DFT results

crystal  space group  case  theory  remark  result
amorphous InGaZnO4 cooled from the melt at 270 K/ps  -  Ga atom (neighbours O at 1.82, 1.83, 1.83 and 1.90 Å; nearest metal Zn at 2.97 Å; 4.44 Å from the defect) at an O vacancy (charge +1; the missing O was bonded to 1 In and 3 Zn; nearest metals In at 1.6 Å, Zn at 1.9 Å, Zn at 2.3 Å, Zn at 2.4 Å and Ga at 3.6 Å)  LAK on r²SCAN geometries  a learned potential made the glass; this form is never the stable one in HSE06  spin-up minus spin-down s-electron count in the atomic PAW sphere 0.004 electrons; l = 1 projected spin population in the atom's PAW augmentation sphere 0.007 electrons; d spin density integrated over the atom's PAW sphere 0.001 electrons
α-quartz silica  -  P-N pair (P_Si–N_O), charge +1, spin 1/2, about C1 symmetry, nucleus: O with 2 Si at 1.60 to 1.62 Å, 2.69 Å from the atom with the most spin  r²SCAN on HSE06 geometries  in a test radical the isotropic part was over 25% off the all-electron value  isotropic ¹⁷O HFCC -3.94 MHz; electron–nuclear dipolar coupling constant T for ¹⁷O (A∥ = A_iso + 2T) -8.51 MHz
NiSi (nickel monosilicide)  Pnma, #62  off-stoichiometric, +0.2 at.% Si  PBEsol + transition-state theory with r²SCAN vibrations  the same calculation in r2SCAN missed its lab check on diffusion in compounds; a lower path may exist  E_a of the net-transport (non-tracer) diffusivity of Si along a at 300 °C 2.14 eV; lg D of Si parallel to a at 100 °C, mass-transport diffusivity rather than tracer diffusivity, D in cm² s⁻¹ -34.0; lg D of Si parallel to a at 300 °C, mass-transport diffusivity rather than tracer diffusivity, D in cm² s⁻¹ -23.7; lg D of Si parallel to a at 400 °C, mass-transport diffusivity rather than tracer diffusivity, D in cm² s⁻¹ -20.9
beta-gallium(III) oxide  C2/m, #12  P-on-Ga substitution (P_Ga), charge +2, at a 4-fold site of Ga, Cs symmetry, local vibrational mode: the 4th highest of 4, mostly of atoms other than the defect's P  DFT (r2SCAN)  -  fractional contribution to the kinetic energy of the mode from one oxygen atom located 1.56 Å from the defect phosphorus 0.31; fractional contribution to the kinetic energy of the mode from one oxygen atom located 1.57 Å from the defect phosphorus 0.30; proportion of the vibrational mode's kinetic energy carried by an O neighbour 1.55 Å away from the P of the defect (greater share of 2 such neighbours) 0.20; kinetic energy distribution (KED) fraction for the more weakly contributing of 2 O atoms located 1.55 Å from the defect P 0.18
Si (silicon)  -  N-vacancy complex (V_Si–N_Si), N↑ − N↓ equivalent to 1 μB at q = 0 and 0 μB at q = -1  hybrid DFT (HSE06)  the spin is unsure; such values missed their lab check  emission FWHM at 0 K for hole capture in charge state -1 0.08 eV
Σ3 (55-1)/(117)[1-10] ATGB in CsCl-type NiAl  -  -  DFT (r2SCAN)  a lower structure may exist  distance from the center of the largest interstitial hole to the nearest nucleus 2.03 Å
Ru (ruthenium)  P6_3/mmc, #194  substitutional Mn impurity (Mn_Ru)  DFT (PBEsol)  it's magnetic in only some functionals  m_loc(Mn defect), sign relative to the total moment of the cell 1.39 μB
(30-34) twin boundary of WC (WC structure)  -  -  DFT (r2SCAN)  not checked against measurements  single-crystal cleavage work parallel to the boundary planes 8.92 J/m^2
fluorinated monoclinic HfO2(001), with 7.6 bridging F per nm², after adsorbing 1.9 HF per nm²  -  1.05 nm² cell  r²SCAN+rVV10  from a provisional projection; the starting surface has a lower form  mean ICOHP for H-O pairs where the added H binds to 1 O -9.22 eV; ⟨ICOBI⟩(H–O), added H, CN_O = 1 0.74
oxygen vacancy (V_O) close to the interface between amorphous HfO2 and amorphous InGa3Zn2O8  -  0.7 Å into the amorphous InGa3Zn2O8 from interface 1, total charge 0, reaction: the O vacancy + H2 → 2 H on its cations  DFT (r2SCAN)  one path at one site in one model; an end point may not be fully relaxed; more than one step, with one saddle converged; the products have a lower arrangement; not checked against measurements  barrier height for the reverse reaction 0.41 eV
Mo(110) slab, initially bare, with F surface coverage of 7.2 atoms per square nanometre  -  removal of one surface atom as Mo(g), surface unit cell of 0.84 nm²  RPBE//r²SCAN+rVV10  not checked against measurements; an upper bound  E_rem, lowest value among the sites found, any ligands sourced from the surface 5.91 eV
surface reaction Si(CH3)3_ads → Si(CH3)2_ads + CH3_ads over Ir(111)  -  -  RPBE//rev-vdW-DF2  not checked against measurements  reaction energy at infinite separation of the adsorbed species -0.42 eV